At the optB88-vdW level, potassium calcium bismuth arsenide (K2Ca2BiAs) (P4mm, No. 99) ((001) biaxial strain, ε = -0.75%) shows a computed smallest direct gap of 1.077 eV. According to r²SCAN+D3(BJ), molybdenum tungsten nitride (MoW2N6) (C222, No. 21) (at 0.5 gigapascals) has a lowest optical phonon at the zone centre (negative if imaginary) of -39.66 cm⁻¹.